{"compound": "tetragonal CN2NbTi2", "space_group": "I4mm, no. 107", "method": "PET-OMat-S (machine-learned potential)", "incompressibility [GPa]": 260}